[vdW-DF] cubic LiYAuTl (F-43m, No. 216): formation energy = -0.43 eV per atom
[PET-MAD-S 1.6 (machine-learned potential)] rhombohedral ordered Ca0.5Sr0.5F (R-3m, No. 166): formation energy = -3.06 eV per atom
[PBEsol] LaInSeS (Pm): formation energy = -1.41 eV per atom
[PET-OMAD-S (machine-learned potential)] trigonal Ta2C (tantalum hemicarbide) (P-31m, No. 162): formation energy = -0.66 eV per atom; vs experiment: Ta2C (P-3m1): formation enthalpy = -47.2 kcal/mol (298 K)
[PBEsol] rhombohedral MgZn4S2Se3 (R3m, No. 160): formation energy = -0.84 eV per atom
[r²SCAN] PtIn6 (P4/mmm): formation energy = -0.18 eV per atom
[r2SCAN+D3(BJ)-ATM] Na3Li2InO4 (C2) (remark: doubtful: it includes the strain energy of another functional's geometry): formation energy = -1.61 eV per atom
[MS2] paraelectric barium aluminate: formation energy = -3.25 eV per atom; vs experiment: BaAl2O4 (hexagonal, P63): formation enthalpy = -2324.2 kJ/mol (298 K)
[PET-OMAD-S (machine-learned potential)] trigonal Mg2BeP2 (P3m1, No. 156): formation energy = -0.49 eV per atom
[PBEsol] In3GaAl3P7 (R3m): formation energy = -0.37 eV per atom
[MACE-MPA-0 (machine-learned potential)] tetragonal AgZr2Sn (I4/mmm, No. 139): formation energy = -0.32 eV per atom
[SOGGA11] rhombohedral ZnGeS2 (R3m, No. 160) (remark: doubtful: it includes the strain energy of another functional's geometry): formation energy = -0.22 eV per atom
[LDA] As4SO3 (P1) (remark: doubtful: it includes the strain energy of another functional's geometry): formation energy = -0.59 eV per atom
[PBEsol] rhombohedral Zr3C2 (R3m, No. 160): formation energy = -0.78 eV per atom
[LDA] orthorhombic Ti3Au2NiGaAl2 (Amm2, No. 38) (remark: doubtful: it includes the strain energy of another functional's geometry): formation energy = -0.55 eV per atom
[MACE-MPA-0 (machine-learned potential)] rhombohedral RbScC2O6 (R-3, No. 148): formation energy = -2.28 eV per atom
[HSE06] Mo2CuRh (Pmm2) (remark: doubtful: it includes the strain energy of another functional's geometry): formation energy = 0.05 eV per atom
[HSE06] rhombohedral BaHfTe3 (R-3c, No. 167): formation energy = -1.31 eV per atom
[r²SCAN] monoclinic Sc3Al3P2O6 (C2/m, No. 12): formation energy = -2.56 eV per atom
[SCAN] CsMg2Cd2P3 (P4mm): formation energy = -0.54 eV per atom
[LDA] tetragonal PoGa2Se4 (I4/m, No. 87): formation energy = -0.43 eV per atom
[PBEsol] LaY3P4 (Pm-3m): formation energy = -1.61 eV per atom
[PET-MAD-S 1.6 (machine-learned potential)] CsCl-type strontium telluride: formation energy = -1.81 eV per atom
[PET-OMat-S (machine-learned potential)] orthorhombic Ta2CN (Amm2, No. 38): formation energy = -0.74 eV per atom
[RPA@r2SCAN] rhombohedral SrPH (R3m, No. 160): formation energy = -0.87 eV per atom
[r2SCAN+rVV10] tetragonal Pb6CdSe7 (I4/mmm, No. 139): formation energy = -0.66 eV per atom
[RPA@r2SCAN] cubic NiCuTe (F-43m, No. 216): formation energy = -0.12 eV per atom
[PET-OMat-S (machine-learned potential)] CoCN2 (P63/mmc): formation energy = 0.19 eV per atom
[HSE06] rhombohedral CdHgZn2S4 (R3m, No. 160): formation energy = -0.71 eV per atom
[PET-MAD-S 1.6 (machine-learned potential)] tetragonal KInF2Cl2 (P4/mmm, No. 123): formation energy = -2.34 eV per atom
[r2SCAN+rVV10] trigonal NbMoSSe3 (P3m1, No. 156): formation energy = -0.91 eV per atom
[PBEsol+D3(BJ)] cubic ordered Mg0.75Zn0.25Te (P-43m, No. 215) (remark: doubtful: it includes the strain energy of another functional's geometry): formation energy = -0.61 eV per atom